First-principles data

When CH3CHCHC(CH3)O adsorbed on the Al/Sc termination of Al3Sc(111) is calculated with detailed balance with unit sticking on RPBE//rev-vdW-DF2 (remark: the same calculation in rev-vdW-DF2 missed its lab check on binding energies), the base-10 logarithm of the desorption rate constant in s⁻¹ at 200 °C is 11.1, the base-10 logarithm of the desorption rate constant in s⁻¹ at 300 °C is 12.4 and the base-10 logarithm of the desorption rate constant in s⁻¹ at 400 °C is 13.4.

When gaseous GaF2(CO) (name: carbonyldifluorogallium) is calculated with ωB97M-V//ωB97X-D3(BJ) (remark: not checked against measurements), the adiabatic ionization energy is 8.16 eV.

When the gas-phase reaction SeEt2 + HF → SeEtF + C2H6 is calculated with CCSD(T)//PBE0-D3(BJ) (remark: not checked against measurements), the reaction enthalpy change, ΔH_rxn (298 K) is 71.6 kJ/mol.

When the gas-phase dissociative electron attachment e⁻ + Si(vinyl)F → SiF + C2H3⁻ is calculated with r2SCAN-D4//ωB97X-D3(BJ) (remark: not checked against measurements), the Eth (thermochemical, 0 K) is 2.97 eV.

We ran r2SCAN+rVV10 on r2SCAN geometries on an extra Pb atom in fluorosilicate glass (SiOF) with 7% F (averaged over the lowest-energy site in each cell) (remark: not checked against measurements; the glass is a bond-switching model) and found that its (2+/1+) thermodynamic transition level above the valence band edge is 2.43 eV and its (1+/0) thermodynamic transition level above the valence band edge is 4.29 eV.

When a single Ag adatom on suspended graphene with a Stone–Wales (55-77) defect is calculated with HSE06+rVV10 on r2SCAN+rVV10 geometries (remark: not checked against measurements; the atom heals the defect), the trans-sheet penetration energy barrier measured from the as-landed position is 6.14 eV.

We ran DD-PBE0 on HSE06 geometries on the As_N defect in wurtzite AlN (charge +1, spin 1/2, about C3v symmetry, nucleus: Al with 3 N at 1.85 to 1.86 Å and 1 As at 2.47 Å, 2.47 Å from the atom with the most spin) and found that its ²⁷Al quadrupolar coupling constant is 18.8 MHz and its local spin population from Voronoi analysis is 0.078 electrons.

When gaseous Mo(PF3)3⁺ (doublet, cation of: tris(trifluorophosphine)molybdenum) is calculated with ωB97X-D3(BJ), the Hirshfeld charge of the molybdenum atom is 0.49 e, the least positive Hirshfeld charge on one trifluorophosphine ligand is 0.14 e, the most positive Hirshfeld charge on one trifluorophosphine ligand is 0.19 e, the Hirshfeld spin population ρ_spin(Mo) is 0.80, the lowest Hirshfeld spin population on one trifluorophosphine ligand is 0.06 and the highest Hirshfeld spin population on one trifluorophosphine ligand is 0.08.

We ran r2SCAN with spin–orbit coupling on Pt5AgSi (P4/mmm) (remark: not checked against measurements) and found that its product of bulk resistivity and electron mean free path for current along a, with constant mean free path is 10.4 ×10⁻¹⁶ Ω m², its resistivity–mean free path product for transport along c, constant-λ approximation is 14.1 ×10⁻¹⁶ Ω m² and its product of bulk resistivity and electron mean free path, averaged over current directions, with constant mean free path is 11.4 ×10⁻¹⁶ Ω m².

We ran r2SCAN+rVV10 on the etch step Br2(g) → Br (on 1 Hf and 1 O) + Br (on 2 Hf) (Br2 breaking its Br-Br bond) on adsorbate-free m-HfO2(001) (periodic surface cell, 1.06 nm² in area) (remark: the saddle covers only a later part of the step; the surface is metastable, as it has a lower form) and found that its Br···Br separation in the transition state, a bond that is broken is 3.44 Å and its lower bound on the imaginary frequency of the first-order saddle point is 57 cm⁻¹.

We ran r2SCAN+rVV10 on the Pt/o-Hf0.5Zr0.5O2/Pt stack in short circuit ((001)-oriented Pca2_1 film, (110)-oriented metal) (8 cation planes thick, ordered alloy, fcc Pt strained to fit the film, abrupt single-domain model, polarization counted from cubic fluorite, polarized from bottom to top, with one O moved from the film's outermost layer into the electrode at the bottom interface, one per 79 Å², neutral cell, planes counted from the interface that the polarization points away from) (remark: not checked against measurements; the electrode is strained by up to 5.7%; an electrode reconstructed; the defect is spread over several sites) and found that its mean Bader charge per cation in cation plane 7 is 2.67 e and its mean Bader charge per cation in cation plane 8 is 2.51 e.

When La-doped wurtzite AlN with La on 33.3% of cation sites (zero stress, single Al32La16N48 SQS, monodomain state) is calculated with HSE06 (remark: not checked against measurements), the piezoelectric tensor component e33 is 1.12 C/m2, the piezoelectric tensor component e31 is -0.84 C/m2, the piezoelectric tensor component e15 is -0.77 C/m2 and the piezoelectric modulus e31,f of a laterally clamped film is -1.33 C/m2.

When the gas-phase dissociative electron attachment e⁻ + AlMe2(OH) → AlMe(OH)⁻ + CH3 is calculated with CCSD(T)//ωB97X-D3(BJ) (remark: not checked against measurements), the Eth (thermochemical, 0 K) is 2.40 eV.

We ran r2SCAN+rVV10 on the removal of one surface atom as H2O(g) on initially bare amorphous InGaZnO4 surface at hydrogen coverage of 15.5 atoms nm⁻² (periodic surface cell, 1.16 nm² in area) (remark: not checked against measurements; a rebuilt layer, which a real surface needn't reach; an upper bound; electrons probably enter the slab's conduction band, so it's sensitive to the cell and method; one patch of a glass that a learned potential made) and found that its removal energy of the most easily removed site found, with surface species providing any ligands is 1.26 eV.

When the Cu_i defect in c-BN (at the energy minimum of the migration path) is calculated with PBEsol (remark: not checked against measurements), the min eig(Pij), elastic dipole tensor, q = +1, EF − E_VBM = 0 (positive for expansion) is 22.1 eV, the intermediate principal value of the elastic dipole tensor (positive = expansive) for charge state +1, Fermi level at the VBM is 47.9 eV and the maximum principal elastic dipole, charge +1, EF − E_VBM = 0 (positive for expansion) is 47.9 eV.

When the C_Si–H_i complex in beta-Si3N4 (charge 0, spin 1/2, about Cs symmetry, nucleus: Si with 4 N at 1.72 to 1.80 Å, 2.93 Å from the atom with the most spin, mean of 2 alike) is calculated with HSE06 (remark: this charge is never the stable one), the local spin population from Voronoi analysis is 0.022 electrons, the net s-electron spin within the atom's projector augmented-wave sphere is 0.004 electrons, the atomic p spin population ρp (PAW sphere) is 0.007 electrons and the integrated d spin density inside the atomic PAW sphere is 0.003 electrons.

We ran ωB97M-V//ωB97X-D3(BJ) on gaseous N2H (name: diazenyl radical) (remark: the neutral has a lower form) and found that its adiabatic ionization energy is 8.27 eV.

When HCl* → Cl* + H* on O-precovered Ir(111) (5.8 O/nm²) (slab area 1.03 × 10⁻¹⁴ cm² per cell) is calculated with rev-vdW-DF2 (remark: this method missed its lab check on clean surfaces' barriers; an adsorbed state may be short-lived), the forward activation barrier from the adsorbed reactant is 0.19 eV.

We ran ωB97M(2)//PBE0-D3(BJ) on the gas-phase reaction Al(NMe2)(OH)2 → Al(NMe2)(OH) + OH (remark: not checked against measurements) and found that its DH_298 (bond dissociation enthalpy) is 535.3 kJ/mol.

We ran r2SCAN+rVV10 on a neutral As atom on Si's site in SiC (4H polytype, (0001) face, H-covered) (simulation box cross-sectional area: 0.98 nm2) and found that its change in the cell's outward dipole (with As in the top atomic layer, without that site's H, from the slab with As in the fifth atomic layer) is -0.06 e Å.

We ran transition-state theory on HSE06-D3(BJ)//r2SCAN+rVV10 on the reaction hexyne → C6H10* (in which the surface's Si-Si bond parts; hexyne = 3-hexyne) on H-capped silicon (100)-(2×1) surface, one H on each atom of the dimers (A = 1.18 nm², P = 10 Pa) (remark: r2SCAN+rVV10 missed its lab check on sticking probabilities; with estimated vibrations) and found that its log10 k_fwd (k_fwd in s⁻¹, adsorbed reactant) at 250 °C is -6.4.

We ran HSE06 on a Ge dangling bond back-bonded to three Ge atoms near the GeO2/Ge(001) interface (0.9 Å into the Ge from interface 1, total charge +1, reaction: Ge-H + H on an anion → bare Ge + H2) (remark: one path at one site in one model; a doubtful saddle; no saddle lies above both ends; not checked against measurements) and found that its relative energy of the transition state (zero: isolated neutral dangling bond + gaseous H2 + hole at the top of the Ge valence band) is 0.45 eV.

When the solution-phase equilibrium C3H2O4²⁻ + [Mn(H2O)6]²⁺ ⇌ [Mn(C3H2O4)(H2O)4]⁰ + 2 H2O (solvent: water) (ligand, in any protonation state: malonate) is calculated with r2SCAN-D4/SMD//B3LYP-D4 with no outer waters (remark: the same calculation in ωB97M-V/SMD missed its lab check; the method's mean absolute error on like measurements is 8.8 log units), the log10 of the complex formation constant at 25 °C is 13.0.

We ran B3LYP-D4/C-PCM on the aqueous cleavage of the Ga-O bond of GaF2(H2O)-OGa(OH)2(H2O) (a cluster model of Ga2O3) by HF with H3O⁺ (3 further explicit waters, etchant at 1 mol/L, its parts already together, a path on which the metal first binds the new group) (remark: this method missed its lab check; the metal has fewer neighbors than in many solids, so may react far more easily than its film; the metal may hold too few waters; ωB97M-V's barriers on metals are below measured ones; forms with a further bridge, which can be much lower, were left out) and found that its Gibbs free energy increase at 25 °C between the two points that define the ωB97M-V barrier is 37.7 kJ/mol.

When gaseous Zn(iPr)2 (name: diisopropylzinc) is calculated with r2SCAN-D4//ωB97X-D3(BJ) (remark: not checked against measurements), the adiabatic ionization energy is 7.26 eV.

When a Zn atom (bonded to 5 O at 1.93 to 2.44 Å) in non-crystalline In–Ga–Zn oxide with [In]:[Ga]:[Zn] = 3:1:2 (sample 3, generated by quenching, no defect introduced) is calculated with HSE06 on r2SCAN geometries (remark: such values missed their lab check; a learned potential made the glass), the zinc-67 quadrupolar coupling C_Q is -22.1 MHz.

When the gas-phase dissociation ZrCp2Me2 → ZrCp2Me + CH3 is calculated with r2SCAN-D4//ωB97X-D3(BJ) (remark: not checked against measurements), the BDE(0 K) is 2.42 eV.

We ran transition-state theory on rev-vdW-DF2//r2SCAN+rVV10 on butyl(dimethylamino)dimethylsilane adsorbed on Mo (110), bare (A = 1.12 nm², P = 10 Pa) (remark: this method missed its lab check on desorption; crowded by its periodic images) and found that its log10(θ) at adsorption-desorption equilibrium for the intact molecule, 250 °C, reactions ignored is -2.5.

When the gas-phase dissociation BF(NH2) → B(NH2) + F is calculated with r2SCAN-D4//ωB97X-D3(BJ) (remark: not checked against measurements), the BDE(0 K) is 5.94 eV.

We ran r2SCAN+rVV10 on free-standing h-BN monolayer with one six-membered ring removed, plus one Ag adatom (remark: this method missed its lab check) and found that its binding strength at the deepest site, measured from the isolated atom (positive if bound) is 3.31 eV, its adsorption energy at the most stable site relative to bulk Ag, negative if more stable than the bulk is -0.15 eV and its energy at the most stable site relative to an adatom on the pristine sheet is -3.02 eV.

We ran transition-state theory on ωB97M-V//r2SCAN+rVV10 on the reaction RuCpEt(CO)2 → Ru(C5H5)Et(CO)* + CO (RuCpEt(CO)2 = dicarbonyl(cyclopentadienyl)(ethyl)ruthenium) at a full inhibitor layer of (dimethylamino)trimethylsilane (bound by SiMe3(NMe2) + H* → SiC3H9* + C2H7N; 0.7 per nm²) on amorphous SiO2 with a methylated surface, used as a model of SiOCH, having 2.8 Si-CH3 and 1.4 OH per square nanometer (A = 1.45 nm², P = 10 Pa) (remark: not checked against measurements; an unconfirmed saddle; one patch of a glass that a learned potential made; the slab may have a lower form; with estimated vibrations) and found that its log10 k_fwd (k_fwd in s⁻¹, adsorbed reactant) at 250 °C is -6.8.

We ran PBEsol ΔSCF on HSE06 geometries on an O atom (bonded to 3 Ga at 1.89 to 2.21 Å and 1 In at 2.19 Å; 6.1 Å into the amorphous InGa3Zn2O8 from the interface) in a stack of HfO2 on InGa3Zn2O8 (both amorphous) (remark: atoms' shifts narrowly missed their lab check; one small model of the interface) and found that its O 1s binding energy shift relative to the average inside the amorphous InGa3Zn2O8 is 0.39 eV, its initial-state component of the oxygen 1s chemical shift from the mean peak position inside the amorphous InGa3Zn2O8 is 0.42 eV and its total minus initial-state O 1s core-level shift (both relative to the mean line inside the amorphous InGa3Zn2O8) is -0.03 eV.